{"formula": "WSeS (tungsten sulfoselenide)", "sg": "P6_3mc", "case": "carriers: holes", "xc": "full matrix elements in PBEsol, on HSE06's bands", "hole mobility μh (full matrix elements) [cm² V⁻¹ s⁻¹]": 660}
{"formula": "SnHfO3", "sg": "R-3", "case": "carriers: holes", "xc": "full matrix elements in PBEsol, on HSE06's bands", "hole mobility μh (full matrix elements) [cm² V⁻¹ s⁻¹]": 91}
{"formula": "rhombohedral Al4C3", "sg": "R-3m", "xc": "full matrix elements in PBEsol, on HSE06's bands", "hole mobility μh (full matrix elements) [cm² V⁻¹ s⁻¹]": 21}
{"formula": "Sn3AgPt2Th2Tm", "sg": "P3m1", "case": "carriers: holes", "xc": "full matrix elements in PBEsol, on HSE06's bands", "hole mobility μh (full matrix elements) [cm² V⁻¹ s⁻¹]": 400}
{"formula": "Rb3KAu3Br", "sg": "R-3m", "case": "carriers: holes", "xc": "full matrix elements in PBEsol, on HSE06's bands", "hole mobility μh (full matrix elements) [cm² V⁻¹ s⁻¹]": 110}
{"formula": "ZnCdTe2", "sg": "P-4m2", "case": "carriers: holes", "xc": "full matrix elements in PBEsol, on HSE06's bands", "hole mobility μh (full matrix elements) [cm² V⁻¹ s⁻¹]": 160}
{"formula": "Hg2GeSe4", "sg": "I-42m", "case": "carriers: holes", "xc": "full matrix elements in PBEsol, on HSE06's bands", "hole mobility μh (full matrix elements) [cm² V⁻¹ s⁻¹]": 100}
{"formula": "LiAl3GeSb2", "sg": "P3m1", "case": "carriers: holes", "xc": "full matrix elements in PBEsol, on HSE06's bands", "hole mobility μh (full matrix elements) [cm² V⁻¹ s⁻¹]": 620}
{"formula": "AuSrBaSb", "sg": "P4/nmm", "case": "carriers: holes", "xc": "full matrix elements in PBEsol, on HSE06's bands", "hole mobility μh (full matrix elements) [cm² V⁻¹ s⁻¹]": 93}
{"formula": "BiLa3S6", "sg": "R-3", "xc": "full matrix elements in PBEsol, on HSE06's bands", "hole mobility μh (full matrix elements) [cm² V⁻¹ s⁻¹]": 7}
{"formula": "MoWSe4", "sg": "P-6m2", "case": "carriers: holes", "xc": "full matrix elements in PBEsol, on HSE06's bands", "hole mobility μh (full matrix elements) [cm² V⁻¹ s⁻¹]": 800}
{"formula": "SnCaTe2", "sg": "P4/nmm", "case": "carriers: holes", "xc": "full matrix elements in PBEsol, on HSE06's bands", "hole mobility μh (full matrix elements) [cm² V⁻¹ s⁻¹]": 530}